When YBiSc₂B₄O₁₂ (R3̄, no. 148) is calculated with r2SCAN, the electron polaron level below the CBM is 2.45 eV, the electron self-trapping energy is 0.91 eV and the electron self-trapping energy at a metal or metalloid site is 0.91 eV.

We ran r2SCAN on Ca₆GeO₈ (Fm3̄m, no. 225) and found that its density is 3.53 g/cm^3, its decomposition energy ΔE_d (compound minus competing phases) is 71 meV/atom and its cohesion energy is 5.56 eV atom⁻¹.

We ran r2SCAN on Pa2SnO6 (P-1) and found that its shear elastic modulus is 50 GPa and its E is 131 GPa.

When RuCr₂₃O₇₂ (Pm, no. 6) is calculated with HSE06, the calculated fundamental gap including spin–orbit effects is 2.12 eV.

When AuAg₂Ge (Pmmn, no. 59) is calculated with r2SCAN, the density is 11.53 g/cm^3, the decomposition energy ΔE_d (compound minus competing phases) is 141 meV/atom, the cohesion energy is 3.17 eV atom⁻¹ and the N(E_F) is 0.28 per eV per atom.

We ran r2SCAN+rVV10 on a (1 0 1) slab of Mg₃Y₂ONSe₃Br (P2₁/m, no. 11) and found that its surface energy is 0.8 J m-2.

We ran r2SCAN on a (0 0 1) slab of Ir₂Ru₂V (C2/c, no. 15) and found that its E_vac − E_F is 5.0 eV.

We ran r2SCAN on BiSb2AsO6 (P-1) and found that its shear elastic modulus is 18 GPa and its E is 44 GPa.

We ran r2SCAN+rVV10 on Sn₂Th₅As₄N₄ (R3̄m, no. 166) and found that its magnetization M is 0.0 μB per atom.

When MoW₃Pt₂Mg₂S₁₆ (Cmm2, no. 35) is calculated with r2SCAN+rVV10, the average volume per atom is 27 A^3/atom.

We ran r2SCAN on Hf₃Lu₂Si₄ (Pnma, no. 62) and found that its density is 9.72 g/cm^3, its decomposition energy ΔE_d (compound minus competing phases) is 14 meV/atom, its cohesion energy is 6.01 eV atom⁻¹ and its N(E_F) is 0.63 per eV per atom.

We ran r2SCAN on In₂Sc₃N₂ (P3̄m1, no. 164) and found that its formation energy from the elements is -1.3 eV atom⁻¹.

We ran r2SCAN on a (1 0 0) slab of NiCo₂Nb₂TiSi₃ (P2₁/c, no. 14) (no spin) and found that its E_vac − E_F is 4.6 eV.

We ran r2SCAN+U on TlNi15CrSi7O32 (R3m) and found that its formation energy from the elements is -2.0 eV atom⁻¹.

When AcSr₄AsSe₄ (I4/mmm, no. 139) is calculated with HSE06, the calculated VBM–CBM gap is 0.9 eV.

We ran G₀W₀@HSE06 on SnBaGe (P3m1, no. 156) (start: HSE06) and found that its lowest direct HSE06+G0W0 bandgap is 0.28 eV and its minimum direct gap minus fundamental gap (G0W0 on HSE06) is 0.08 eV.